* orthorhombic SrCaIr4Ge4 (space group Cmmm, orthorhombic): DFT-PBEsol volume 18 Å³ per atom
* orthorhombic AgZrZn2 (space group Amm2, orthorhombic): BEEF-vdW volume 18 Å³ per atom
* tetragonal Pb2TaO4 (space group I4/mmm, tetragonal), under 2 GPa: optB88-vdW density of states within about 0.2 eV of the Fermi level 0.392 states/eV per atom
* trigonal BaInP (space group P3m1, trigonal): DFT-r2SCAN volume 31 Å³ per atom
* zinc aluminate spinel, -0.75% uniaxial strain parallel to [110]: mBEEF energy relative to the unstrained cell 0.494 meV/atom, uniaxial stress, positive in tension -2.139 GPa
* monoclinic Zr2TiSe6 (space group C2/m, monoclinic): rVV10 (remark: without LO-TO splitting) highest zone-center phonon 250 cm⁻¹
* rhombohedral Sc2ZnGeO6 (space group R3, rhombohedral): r2SCAN+D3(BJ)-ATM formation energy -2.8 eV per atom
* trigonal BTe (space group P-3m1, trigonal): HSE06+D3 (remark: without LO-TO splitting) highest zone-center phonon 1011 cm⁻¹